First-principles data

Q: What does a mean-field microkinetic model on RPBE//rev-vdW-DF2 (worse than guessing on published processes) give for thermal ALD of RhSi on Si-terminated MnP-type RhSi(011) (axes b < a < c) from Rh(Me-amd)(CO)2, then SiCl4, then H2 (doses: 10 Pa for 2 s then 100 Pa for 10 s then 100 Pa for 10 s, with 5 s purges, Me-amd: N,N'-dimethylacetamidinate) (remark: this model missed its lab check; growth from the precursor alone may be false; the precursor already loosens a ligand as it lands; the model has no sink for the precursor's carbon, so any that stays limits growth; no growth of RhSi; that may be false, as this functional puts deposition too far uphill; not yet steady)?
A: The net Rh growth per cycle (100 °C) is 0.071 atoms/nm² and the net Si growth per cycle (100 °C) is 0.00 atoms/nm².

Q: What does RPBE//rev-vdW-DF2 give for loss of one H atom from adsorbed HCO to the surface, forming CO* and H*, on Si-terminated TiSi2 (C54) (111) (remark: no saddle was found on the path)?
A: The energy of the proposed path's top above the adsorbed reactant is 0.51 eV.

Q: What does PBEsol ΔSCF on r2SCAN+rVV10 geometries give for a C atom (bonded to 3 H and C) of intact adsorbed acetic acid on bare GaAs(110) (coverage 0.74 per nm²) (remark: its lab check passed, but had no case like this)?
A: The core-level C 1s binding energy (from the vacuum level of the adsorbate-free surface, calibrated to one measured line) is 290.74 eV.

Task: estimate the r2SCAN+rVV10 result for a wurtzite-type GaN(0001) capacitor with N-terminated ZrN(111) electrodes at zero bias (MFM stack with abrupt interfaces, single-domain FE of 8 cation layers, rock-salt-phase ZrN strained to the FE lattice) (remark: not checked against measurements; carriers spilled into the film in r2SCAN+rVV10, so barriers and fields reflect a pinned band edge, not the interface).
Answer: out-of-plane polarization in the film's middle as a share of the bulk's 102 %

Task: estimate the r2SCAN+rVV10 result for polar orthorhombic (Pca21) ZrO2 with In on 6.25% of the cation sites and compensating vacancies on 1.56% of the O sites ((001) film at 0% biaxial strain, one quasi-random Zr30In2O63 cell, single domain, axis 1 the long one and 3 along the polarization as counted from fluorite) (remark: not checked against measurements).
Answer: piezoelectric constant d33,f of a clamped film (along its normal) -3.59 pm/V

Task: estimate the HSE06 on r2SCAN geometries result for an O atom (bonded to 2 Ga; to 1 In and 2 Ga without the defect; 2.70 Å from the defect) at an O vacancy (charge 0; the missing O was bonded to 1 In and 2 Ga; nearest metals In at 1.6 Å, Ga at 1.7 Å, Ga at 2.1 Å, Ga at 3.5 Å and Ga at 3.7 Å) in amorphous In-Ga-Zn oxide (In:Ga:Zn = 1:2:1) (remark: such values missed their lab check; a learned potential made the glass; the sign means little, as η is near 1).
Answer: quadrupole coupling C_Q of ¹⁷O -4.99 MHz

Q: What does transition-state theory on rev-vdW-DF2//r2SCAN+rVV10 give for the reaction Mo(C6H6)2 → Mo(C6H6)* + C6H6 on Cu2O(100) model of the Cu native oxide, with 5.6 bridging OH sites per nm² (A = 1.43 nm², P = 10 Pa) (remark: this method missed its lab check on sticking probabilities; a higher saddle may lie on the way; a lower path may exist; a structure isn't fully relaxed; an unconfirmed saddle; its electronic state is in doubt; with estimated vibrations)?
A: The log10 of the net rate per site in s⁻¹, ignoring competing reactions (150 °C) is -10.3, the log10 of the net rate per site in s⁻¹, ignoring competing reactions (250 °C) is -8.2, the log10 of the net rate per site in s⁻¹, ignoring competing reactions (350 °C) is -6.7 and the log10 of the net rate per site in s⁻¹, ignoring competing reactions (450 °C) is -5.6.

Q: What does rev-vdW-DF2 give for the reaction CHCHCHCHCHO* + O* → CHCHCHCHCO* + OH* on the Co(0001) surface (remark: not checked against measurements)?
A: The reaction energy (each species adsorbed separately) is 0.11 eV.

Q: What does r2SCAN+rVV10 give for a short-circuited metal-ferroelectric-metal capacitor of P4mm PbZr0.5Ti0.5O3(001) with SrO-terminated SrIrO3(001) as the metal (17 cation planes thick, ending in (Zr,Ti)O2, ordered alloy, cubic perovskite SrIrO3 strained to fit the film, abrupt single-domain model, planes counted from the interface that the polarization points away from) (remark: not checked against measurements)?
A: The out-of-plane polar cation-anion offset in cation plane 1 is 0.31 Å, the out-of-plane polar cation-anion offset in cation plane 2 is 0.35 Å, the out-of-plane polar cation-anion offset in cation plane 3 is 0.28 Å, the out-of-plane polar cation-anion offset in cation plane 4 is 0.36 Å, the out-of-plane polar cation-anion offset in cation plane 5 is 0.28 Å and the out-of-plane polar cation-anion offset in cation plane 6 is 0.36 Å.

Task: estimate the DFT (PBEsol) result for defective SrTiO3 in the perovskite structure with 1 O vacancy and 1 Ti-site Ca per 4 f.u. (most stable configuration found, fully relaxed, monoclinic Cm, pseudocubic a ≤ b ≤ c) (remark: not checked against measurements; the perovskite cell is partly reconstructed; an anion lies between two sites, so this means little; the cell is polar, so this may be a frozen ferroelectric's response; omits the quantum motion that keeps real SrTiO3 non-polar; includes local shifts around the defects).
Answer: ionic polarization from formal charges 34.3 μC/cm²

Task: estimate the DD-r2SCAN result for a magnesium divacancy (V_{Mg}–V_{Mg}) in MgO (minimum-energy configuration at every charge state) (remark: the supercell may bias an open shell's anisotropy; not checked against measurements).
Answer: lowest principal value of the elastic dipole (positive if it expands the crystal) (charge -2, Fermi level at the valence band top) 3.4 eV, middle principal value of the elastic dipole (positive if it expands the crystal) (charge -2, Fermi level at the valence band top) 8.6 eV and highest principal value of the elastic dipole (positive if it expands the crystal) (charge -2, Fermi level at the valence band top) 11.2 eV

Task: estimate the HSE06+D3(BJ)//r2SCAN+rVV10 result for Sb4/H-Si(111), with one H on every top Si atom (most stable configuration found, no reaction with the surface) (remark: the same calculation in r2SCAN+rVV10 missed its lab check).
Answer: binding energy per atom against free atoms (positive if bound) 2.45 eV